Computed values

DFT (PBEsol) gives the band of the Si-H stretch of SiH bonded to three Si (3 modes per cell) at the reacting site before the step Si-H* + SiMe3(NMe2) → Si-SiMe3* + HNMe2 on hydrogen-terminated silicon (110) with one hydrogen atom on every surface atom (cell covering 1.3 square nanometres) (remark: not checked against measurements; rough, from few k-points) an infrared intensity (per cell, summed over both in-plane directions) of 190 km/mol.
DFT (PBEsol) gives the band of the O-H stretch of hydrogen-bonded OH bonded to Hf and Si (one mode per cell) at the reacting site after the step O-H* + HfCl4 → O-HfCl3* + HCl on low-cristobalite SiO₂(101) (single-silanol coverage: 4.9 nm⁻²) (cell covering 1.6 square nanometres) (remark: not checked against measurements; the product may have lower forms) an infrared intensity (per cell, field normal to the surface) of 1.7 km/mol.